With DFT (r2SCAN), we obtain for an H atom (neighbours Ga at 1.54 Å (which has 3 O); nearest O at 2.37 and 2.49 Å) at an O vacancy holding one H (charge -1; as H on metal; the missing O was bonded to 2 Ga and 1 Zn; nearest metals Ga at 1.6 Å, Zn at 1.7 Å, Ga at 2.1 Å, Ga at 3.1 Å and Zn at 3.5 Å) in amorphous InGaZnO4 (cooled at 3 K/ps) (remark: such values missed their lab check, which had only other elements; a learned potential made the glass; it may ionize in a larger cell; metals trap two of the electrons, and in HSE06 such forms are almost never as stable as charge +1) a ²H C_Q of 0.077 MHz and an electric field gradient asymmetry parameter of 0.12.